Simulation summary

formula & symmetry & system & theory & result \\
\hline
Ag2In2STe3 & C2 & at 1.5 GPa & HSE & volume 30.6 Å³/atom \\
Ga4AlPAs4 & R3m & - & TM & mean electron effective mass 0.08 m_e \\
cubic LiNbIrIn & F$\bar{4}$3m, no. 216 & - & PET-OMat-S (machine-learned potential) & bulk modulus 154 GPa \\
cubic AlTe & Fm$\bar{3}$m, no. 225 & - & r²SCAN+D3(BJ) & density 5.267 g/cm³; mean distance to the nearest neighbour 2.899 Å; lattice constant a 5.798 Å; shortest distance from Al to another atom 2.899 Å \\
tetragonal BaRu$_{2}$GeAs & I4mm, no. 107 & - & GGA-PBEsol & bulk modulus 78 GPa \\
Zr2Se3Te & P3m1 & - & HSE06+D3(BJ) & computed band gap 0.00 eV \\
Ti6Cd2Cu & Fmmm & +0.75% uniaxial strain along [010] & HISS & volume 17.3 Å³/atom \\
Mg4IrPdGe2 & P-6m2 & - & LDA & volume 17.0 Å³/atom \\
triclinic Si$_{6}$CSn$_{4}$Ge & P1, no. 1 & - & N12 & density of states within about 0.4 eV of the Fermi level 0.081 states/eV per atom \\
RbLi2CuSe2 & I4mm & - & PET-MAD-S 1.6 (machine-learned potential) & formation energy -1.08 eV/atom \\
monoclinic CdSbO$_{2}$Cl & P2$_{1}$/m, no. 11 & - & SevenNet-0+D3(BJ) (machine-learned potential) & formation energy -1.36 eV/atom \\
KNaCa2Cl2Br4 & Amm2 & - & PET-OMat-S (machine-learned potential) & volume 30.6 Å³/atom \\
ZnSiN2 & R3m & -1.5% biaxial strain in the (10-10) plane, other dimensions held & r²SCAN+D3(BJ) & mean distance to the nearest neighbour 1.755 Å; shortest distance from Si to its first shell of neighbours 1.631 Å; longest distance from Si to its first shell of neighbours 1.631 Å \\
MgGeZn3O5 & Imm2 & - & HSE & computed smallest direct gap 1.855 eV \\
tetragonal MgCdZn$_{2}$O$_{4}$ & I$\bar{4}$2m, no. 121 & - & HSE & computed band gap 2.47 eV \\
cubic CrPdFe$_{4}$ & F$\bar{4}$3m, no. 216 & - & r²SCAN & volume 13.4 Å³/atom \\